r²SCAN predicts that Ga2 Ge1 Te1 (I-42d, tetragonal) has a bulk modulus of 53 GPa.
r²SCAN predicts that B2 C2 Li1 Na1 (P-3m1, trigonal) has a bulk modulus of 151 GPa.
r²SCAN predicts that Ba1 Ca1 Mg1 Te3 (Pnma, orthorhombic) has a bulk modulus of 29 GPa.
r²SCAN+rVV10 gives ThTe2S (Cmcm) a bulk modulus of 46 GPa.
r²SCAN gives B2 Cs1 O12 Rb2 Ta3 (Amm2, orthorhombic) a bulk modulus of 162 GPa.
r²SCAN gives Ag2 Be1 O4 Si1 (I-4, tetragonal) a bulk modulus of 140 GPa.
r²SCAN+rVV10 predicts that Cs1 I8 In4 La1 (I-4, tetragonal) has a bulk modulus of 17 GPa.
r²SCAN+rVV10 gives In2 Se2 Te1 (I41md, tetragonal) a bulk modulus of 18 GPa.
r²SCAN+U gives Np1 O6 W1 (Pc, monoclinic) a bulk modulus of 31 GPa.
r²SCAN predicts that LiCu2 (Fd-3m) has a bulk modulus of 85 GPa.
r²SCAN predicts that HgCdI4 (P-1) has a bulk modulus of 9 GPa.
r²SCAN gives TaNb5AlSn (Pmm2) a bulk modulus of 171 GPa.
r²SCAN predicts that Cs1 Mn4 O8 (Cm, monoclinic) has a bulk modulus of 147 GPa.
r²SCAN predicts that Ge2 N10 Sc3 Ti4 (P-1, triclinic) has a bulk modulus of 106 GPa.
r²SCAN predicts that Ta2Fe4InGa (P4/mmm) has a bulk modulus of 157 GPa.
r²SCAN+U+rVV10 gives Ca2 Fe1 O6 Ta1 (R3, rhombohedral) a bulk modulus of 169 GPa.
r²SCAN+rVV10 gives AlSiS3 (P-31m) a bulk modulus of 41 GPa.
r²SCAN predicts that B6 Ba1 F2 O24 Si3 Y6 (P3m1, trigonal) has a bulk modulus of 149 GPa.
r²SCAN gives N2 Nb1 Ti1 (R-3m, rhombohedral) a bulk modulus of 311 GPa.
r²SCAN gives Be3SiP2Se2 (P-4m2) a bulk modulus of 90 GPa.
r²SCAN predicts that B2 Ru1 V1 (Pmc21, orthorhombic) has a bulk modulus of 280 GPa.
r²SCAN+rVV10 gives Nb2 Sb1 Te6 Zr1 (I4/mmm, tetragonal) a bulk modulus of 94 GPa.
r²SCAN gives Al1 Co10 Ge9 Ta10 (P-4, tetragonal) a bulk modulus of 203 GPa.
r²SCAN+rVV10 predicts that Cl6 In2 Si1 (Fm-3m, cubic) has a bulk modulus of 22 GPa.
GGA-PBEsol predicts that Fr2 Rb2 Se1 (R-3m, rhombohedral) has a bulk modulus of 5 GPa.
r²SCAN gives Mn2Fe3Ni3 (P-4m2) a bulk modulus of 164 GPa.
r²SCAN predicts that 1T-SnS2 has a bulk modulus of 25 GPa. Experiment gives it a bulk modulus of 27.9 GPa.
r²SCAN predicts that NaTl-type LiZn (Fd-3m, cubic) has a bulk modulus of 47 GPa.
r²SCAN predicts that As2 Be3 Li3 P1 (Cmcm, orthorhombic) has a bulk modulus of 54 GPa.
r²SCAN+U predicts that Mn1 Ni3 O4 (Cmmm, orthorhombic) has a bulk modulus of 198 GPa.
r²SCAN predicts that As1 B4 P3 (I-42m, tetragonal) has a bulk modulus of 162 GPa.
r²SCAN predicts that Al3 Ge2 Re1 Ru2 (P4/mmm, tetragonal) has a bulk modulus of 204 GPa.